DFT results

Calculations on ordered Ga₀.₂₅Al₀.₇₅N [P4̄3m] with PBE (remark: doubtful: the result may have an error that comes from the set-up or the analysis) yield a conduction-band effective mass of 0.35 m_0.
Calculations on hexagonal InGaO₃ [P6₃/mmc] with PBE yield a conduction-band effective mass of 0.19 m_0.
Calculations on Ba2ZrSnO6 [P4/mmm] (+1% uniaxial strain along [100], other dimensions held) with PBEsol yield a conduction-band effective mass of 0.31 m_0.
Calculations on Ca₂TiSnO₆ [P4/mmm] with SCAN (remark: doubtful) yield a conduction-band effective mass of 0.69 m_0.